Calculated properties

Formula & Space group & Case & Theory & Remark & Result \\
\hline
C14 MoBe₂ & - & (101̄1) surface plane, top layer half a layer of Mo, then MoBe & DFT (r2SCAN) & - & work function 4.10 eV \\
plutonium hexaboride (PuB₆) & Pm3̄m & (110) surface plane, top layer half a layer of PuB₂, then 2 B & DFT (r2SCAN) & - & work function 3.82 eV \\
Ca₄Bi₂O & I4/mmm & O_{Bi} center & r²SCAN+rVV10 with HSE06 band edges & - & unpaired electrons (charge +1) 0.00; unpaired electrons (charge 0) 1; unpaired electrons (charge -1) 0.00 \\
α-dicobalt silicide & - & (013) surface plane, top layer Co₂Si, then Co₂Si & DFT (r2SCAN) & - & outer atoms move out from slab middle (Si) 0.02 Å \\
cubic AgIn₅S₈ & - & N_{S} center, Wyckoff 16e, x = 0.38, y = 0.38, z = 0.38 & hybrid DFT (HSE06) & - & transition level above valence band (+3/+2) 0.01 eV; transition level below conduction band (+3/+2) 0.94 eV \\
aragonite-type barium carbonate & - & Y_{Ba} center & r²SCAN with HSE06 band edges & - & unpaired electrons (charge +1) 0.00; unpaired electrons (charge 0) 1; unpaired electrons (charge -1) 0.00 \\
rock-salt SrSe & Fm-3m & Br on Se's site & hybrid DFT (HSE06) & further charges may be stable & transition level above valence band (+1/0) 3.02 eV; transition level below conduction band (+1/0) 0.05 eV \\
tin(II) monofluorophosphate (SnPO₃F) & P2₁/c & Pr_{Sn} center & r²SCAN+rVV10 with HSE06 band edges & - & zero phonon line (hole capture at charge 0) 3.10 eV; relaxation energy (hole capture at charge 0) 1.31 eV; mean phonon energy (hole capture at charge 0) 44 meV; lower bound on the Huang Rhys factor (hole capture at charge 0) 29.6; classical barrier to nonradiative capture (hole capture at charge 0) 0.61 eV; emission peak if radiative (hole capture at charge 0) 1.79 eV \\